Computed values

1. CrNi3Rh4 (Pmma): r2SCAN meta-GGA mean Bader charge on chromium atoms 0.98 e, mean Bader charge on nickel atoms 0.13 e, mean Bader charge on rhodium atoms -0.34 e
2. Zr6Pd2O (P21/c): r2SCAN meta-GGA mean Bader charge on zirconium atoms 0.97 e, mean Bader charge on palladium atoms -2.15 e, mean Bader charge on oxygen atoms -1.49 e
3. Ag2Cu2F5 (Imma): r²SCAN+U mean Bader charge on silver atoms 0.75 e, mean Bader charge on copper atoms 1.11 e, mean Bader charge on fluorine atoms -0.74 e
4. monoclinic In2Pd8Zr (C2/m): r2SCAN meta-GGA mean Bader charge on zirconium atoms 1.83 e, mean Bader charge on palladium atoms -0.41 e, mean Bader charge on indium atoms 0.73 e
5. monoclinic AgAu3Mg2 (C2/m): r2SCAN meta-GGA mean Bader charge on magnesium atoms 1.60 e, mean Bader charge on silver atoms -0.64 e, mean Bader charge on gold atoms -0.86 e
6. monoclinic KCr(C2O4)2·2H2O (C2/m): r²SCAN+U mean Bader charge on potassium atoms 0.91 e, mean Bader charge on chromium atoms 1.94 e, mean Bader charge on hydrogen atoms 0.66 e, mean Bader charge on carbon atoms 1.73 e, mean Bader charge on oxygen atoms -1.24 e
7. La5RuSn2 (Pbam): r2SCAN meta-GGA mean Bader charge on lanthanum atoms 1.16 e, mean Bader charge on ruthenium atoms -2.01 e, mean Bader charge on tin atoms -1.88 e
8. monoclinic PdSr2Zn2 (C2/m): r2SCAN meta-GGA mean Bader charge on strontium atoms 1.28 e, mean Bader charge on palladium atoms -1.27 e, mean Bader charge on zinc atoms -0.64 e